formula  symmetry  system  theory  remark  γ_surf [J m⁻²]
C5 Mo1 Zr4  No. 87  (310) facet  r²SCAN  -  1.48
Ge1 Hf3  No. 86  (120) facet  r²SCAN  -  1.93
InSn2Te2Br  P21/m  (100) surface  r2SCAN+rVV10  -  0.24
Al15 As31 Ga16 Si2  No. 160  (11-23) facet  r²SCAN  may be polar  0.97